Simulation summary

With ωB97M-V/C-PCM//B3LYP-D4, we obtain for the aqueous cleavage of the In-As bond of InCl2(H2O)-AsH2 (a cluster model of InAs) by HF (3 further explicit waters, etchant at 1 mol/L, an alternative to the lowest path found, a path on which the metal first binds the new group) (remark: this method missed its lab check; the vibrations don't confirm a saddle; the metal has fewer neighbors than in many solids, so may react far more easily than its film; the metal may hold too few waters; ωB97M-V's barriers on metals are below measured ones) a free energy of activation ΔG_act (25 °C, max. rise from reactants or any prior minimum) of 86.4 kJ mol⁻¹.